First-principles data

ZnHgSSe (P3m1, No. 156) by DFT (PBE) => calculated smallest direct gap 0.183 eV